Calculated properties

* SiHCl3 adsorbed on Si-terminated IrSi(011) (axes b < a < c) precovered with 7.6 Cl per nm², simulation cell of 1.57 nm² in the surface plane: RPBE//rev-vdW-DF2 (remark: the same calculation in rev-vdW-DF2 missed its lab check on clean surfaces) binding energy to the surface (negative if bound) 0.18 eV, adsorption energy relative to that on the clean surface (positive = destabilized) -0.07 eV
* C (Fd-3m), Mg on C's site next to N on C's site, charge +1, spin 1, about C3v symmetry, nucleus: C with 4 C at 1.52 to 1.55 Å, 2.31 Å from the atom with the most spin, mean of 3 alike: PBEsol on HSE06 geometries isotropic ¹³C hyperfine coupling constant 10.8 MHz, anisotropic ¹³C HFC A_aniso (A∥ = A_iso + 2A_aniso) 2.41 MHz, integrated spin magnetization in the atom's Voronoi volume 0.035 electrons
* a-Si2N2O, reaction Si-O + H2S → Si-SH + H-O of one molecule with one Si-O bond, one site picked for a low-lying TS, d(Si–O) = 1.63 Å, ∠Si–O–Si = 122°, attacked Si bound to 3 O + 1 N, leaving O to 2 Si: rev-vdW-DF2 on r2SCAN+rVV10 geometries (remark: barely checked against measurements; a learned potential made the glass; probably about 0.2 eV too low, to judge by coupled cluster on molecules; the attacked bond doesn't fully break) E_TS (vs. free gas + empty glass) 1.13 eV, activation energy E_a from the lowest-energy pre-reaction state at the bond 1.04 eV
* clean Mo(100) surface after addition of 20.2 Cl/nm², recoil ejection of Cl from the surface, outward normal impulse on the chlorine atom, bound to 1 surface molybdenum atom and recessed 2.27 Å from the highest atom, 0.79 nm² simulation cell at 0 K: RPBE on r2SCAN geometries (remark: the same calculation in r2SCAN missed its lab check on differences between elements' cohesive energies) unrelaxed binding energy of Cl (cost of removal as a neutral atom, all atoms fixed) 3.23 eV
* a free-standing (001) film of 6 cation layers cut from polar orthorhombic (Pca21) ZrO2, polar axis c, 1×2 cell, with 2 × (OH⁻ added on the positive face and H⁺ added on the negative face), doped with 1 Hf for Zr per 53 Å² cell, dopants in the outermost cation layer at the polarization's positive face: r2SCAN+rVV10 (remark: not checked against measurements) solution energy (taking up monoclinic HfO2 and giving off monoclinic ZrO2) 0.033 eV per Hf
* Pt_2 cluster on the bare buckled-dimer Si(100) surface in its p(2×2) cell, lowest-energy structure found, surface reactions included: HSE06+D3(BJ)//r2SCAN+rVV10 (remark: the same calculation in r2SCAN+rVV10 missed its lab check; an atom lies within the surface; it reacts with the surface, and a lower structure may well be missing; the program warned about an electronic state) cluster binding energy per atom vs. separated adatoms on the surface (positive = bound) 0.46 eV, mean adsorption energy per atom relative to free atoms (positive = exothermic) 5.90 eV
* CCCHC(O)CO* → CCCHC(C)O* + O* on Rh(100): optB88-vdW//rev-vdW-DF2 (remark: not checked against measurements) ΔE_r (each adsorbed species calculated separately) 0.17 eV
* gas-phase reaction RuCp2 + Si(NH2)4 → Ru(NH2)Cp + Si(NH2)3(cyclo[CHCHCHCHCH]), second reactant: a molecular model of an amino group; surface modeled: silicon nitride: transition-state theory with Eckart tunneling on r2SCAN-D4//ωB97X-D3(BJ) (remark: not checked against measurements; in ωB97M-V at 300 °C it's limited by the products' separation, so only an upper bound; a second search found a slower path, over a saddle) log10 of the bimolecular rate constant in cm³/(molecule·s) at 200 °C (high-pressure limit) -42.8, log10 of the bimolecular rate constant in cm³/(molecule·s) at 300 °C (high-pressure limit) -36.3, log10 of the bimolecular rate constant in cm³/(molecule·s) at 400 °C (high-pressure limit) -32.2
* amorphous 1:3:2 indium-gallium-zinc oxide, In atom (with a share of the trapped electrons; neighbours O at 2.11, 2.22, 2.35, 2.45 and 2.49 Å; nearest metal In at 2.74 Å; 5.95 Å from the defect) at interstitial H (charge -1; as a hydroxyl; nearest metals Ga at 2.3 Å, Zn at 2.5 Å, Zn at 3.0 Å, In at 3.2 Å and Zn at 3.4 Å): DFT (r2SCAN) (remark: a learned potential made the glass; metals trap two of the electrons, and in HSE06 such forms are almost never as stable as charge +1) n_s(defect) − n_s(no defect) within the same atom's sphere 0.12
* hexagonal VSi2 (P6222), fluorine interstitial defect, in 1 bar HF + 1 bar H2, provided no compound precipitates: PBEsol on rescaled r2SCAN geometries (remark: not checked against measurements) base-10 logarithm of the solid solubility of fluorine at 100 °C in atoms per matrix atom -62.0, base-10 logarithm of the solid solubility of fluorine at 400 °C in atoms per matrix atom -36.5, base-10 logarithm of the solid solubility of fluorine at 800 °C in atoms per matrix atom -24.6
* low-cristobalite SiO2(101) carrying 4.9 single silanol (≡Si–OH) sites per nm², etch step (*NH)SiF3 + HF(g) → *NH2 + SiF4(g) (HF breaking the last Si-N back bond), periodic slab with a lateral area of 1.63 nm²: HSE06-D3(BJ)//r2SCAN+rVV10 with a ωB97M-V cluster correction (remark: not checked against measurements; the reference surface relaxed to a lower form) reactant adsorption energy (negative if bound) -0.57 eV, ΔE_rxn with reactants and products at infinite separation -0.34 eV, E(adsorbed products) − E(separated reactants) -0.70 eV, E_des of the gaseous product 0.35 eV
* 4H-SiC (P63mc), silicon-oxygen pair (Si_C–O_i), C_k site, net magnetic moment 1 μB when the charge is +3 and 0 μB when it is +2: HSE06 + one-dimensional multiphonon theory (remark: one charge is never the lowest (negative U); the repulsion is overstated; such values missed their lab check badly, and real capture can be far faster) direct NMP hole capture cross section, 300 K, charge state +2 4.9e-21 cm², direct NMP hole capture cross section, 150 K, charge state +2 7.3e-23 cm², direct NMP hole capture cross section, 450 K, charge state +2 3.8e-20 cm², hole capture coefficient C_p at room temperature by direct multiphonon capture, initial charge state +2 4.5e-14 cm³/s, activation energy of the hole capture cross section near 300 K for charge state +2 0.14 eV